a free-standing (-111) slab of monoclinic (P21/c) HfO2 with 5 cation layers (double-sided HCl adsorption, 1 per side per 44 Å² cell) was studied in r2SCAN+rVV10 (remark: not checked against measurements), where its average Bader charge per cation in cation layer 1 from each surface, both sides averaged equals 2.64 e, its average Bader charge per cation in cation layer 2 from each surface, both sides averaged equals 2.66 e and its average Bader charge per cation in cation layer 3 from each surface, both sides averaged equals 2.65 e.
a free-standing (111) slab of monoclinic (P21/c) ZrO2 with 5 cation layers (adsorbate: O as peroxide, atoms added per face per cell: 1, cell area: 49 Å²) was studied in r2SCAN+rVV10 (remark: not checked against measurements), where its average Bader charge per cation in cation layer 1 from each surface, both sides averaged equals 2.64 e, its average Bader charge per cation in cation layer 2 from each surface, both sides averaged equals 2.68 e and its average Bader charge per cation in cation layer 3 from each surface, both sides averaged equals 2.67 e.